First-principles data

Within r²SCAN, tetragonal vanadium boride V2B in I4/mcm is found to have an E_form of -0.61 eV per atom.
Ba2AgO3 in Pbcm was studied in r²SCAN, where its overpotential for water oxidation to O₂ equals 0.72 V, its ΔG_O* − ΔG_OH* equals 1.31 eV, its ΔG_OH* equals 0.47 eV and its unsigned offset of the step free energy ΔG(OH → O) from 1.6 eV equals 0.29 eV.
Within r²SCAN, trigonal rubidium hafnium nitride RbHf6N7 in P3m1 is found to have an E_form of -1.75 eV per atom.
Within r²SCAN, a neutral O vacancy in PbCdTeO6 in C2 (O-rich) is found to have an E_f of 1.03 eV.
rhombohedral In3SbO6 in R-3 was studied in r²SCAN, where its G-modulus equals 23 GPa and its elastic modulus (E) equals 56 GPa.
orthorhombic ScAsS in Pnma was studied in r2SCAN, harmonic, where its r2SCAN-calculated lowest optical vibrational frequency at Γ (minus sign for imaginary modes) equals 78 1/cm, its max. phonon frequency at q = 0 (r2SCAN, without NAC) equals 322 1/cm, its lowest cell-doubling phonon frequency (r2SCAN, negative if imaginary) equals 39 1/cm, its softest unstable phonon frequency calculated with the r2SCAN functional (negative, or 0 if there is none) equals 0 1/cm, its upper limit of the r2SCAN phonon spectrum equals 340 1/cm and its first moment of the normalized r2SCAN phonon density of states equals 198 1/cm.
Within r²SCAN, Ba11PbBi8W4O36 in P1 is found to have an E_form of -2.33 eV per atom.
Within r²SCAN, the (10-110) rhombohedral protactinium zirconium nitride Pa3Zr2N5 surface in R-3m is found to have a non-dissociative N2 adsorption energy with the r2SCAN functional of -1.41 eV.
monoclinic CaHg3Cd3O6(OH)Cl in C2/m was studied in G0W0@r2SCAN, where its calculated G0W0 band gap equals 2.60 eV.
Within r²SCAN, the (110) tetragonal intermetallic TiGaAl2 surface in I4/mmm is found to have a γ_surf of 1.78 J m⁻².
monoclinic silver gold aluminum oxide AgAu2Al3O6 in C2/m was studied in HSE06, where its calculated lowest direct bandgap equals 2.23 eV.
Nitrogen-site oxygen (O(N)) in monoclinic zinc indium tin nitride ZnIn2SnN4 in Pc was studied in derived from HSE06, and from a hydrogen-like model (on r2SCAN+rVV10's band mass), and from the study of a defect (r2SCAN+rVV10, against HSE06's band edges), where its E_f(ionized donor, EF = E_CBM) equals -0.07 eV.
the (101) orthorhombic intermetallic KPtSn surface in Pnma was studied in r²SCAN, where its r²SCAN adsorption energy of O equals 0.14 eV, its r²SCAN adsorption energy of CO equals -1.51 eV and its r2SCAN adsorption energy of O relative to that of CO equals 1.65 eV.
Within r2SCAN+rVV10, tetragonal cesium nickel germanide CsNi4Ge3 in P4/mmm is found to have a cell volume per atom of 18.3 Å³ per atom.
hexagonal tungsten dinitride in P6_422 was studied in r2SCANh, where its calculated lowest direct bandgap equals 1.83 eV, its calculated Eg (with SOC) equals 1.65 eV, its theoretical density equals 5.70 g/cm^3 and its signed distance to the hull of all other phases (positive above) equals 196 meV per atom. Experimentally, WN2 (phase not stated) has a density of 7.7 g/cm³ (298 K).
Within r²SCAN, orthorhombic intermetallic ScCu in Pnma is found to have a net magnetization of 0.00 μB/atom.